r²SCAN+rVV10 run on substrate-free cubic CeO2 film (Fm-3m fluorite phase, (111) orientation, 6 cation layers), 2 Gd_Ce and 1 V_O in a bare 1×2 cell of 102 Å², dopants in the first subsurface cation layer (remark: not checked against measurements) finished: mean Gd ECoN = 7.4, average Gd bond length = 2.359 angstrom, average Bader charge of Gd = 2.13 e, shortest interatomic distance d(Gd–Gd) = 3.81 angstrom, d_min(Gd–V_O) = 2.48 angstrom, mean Δ(bond vector) far from dopants = 0.00 angstrom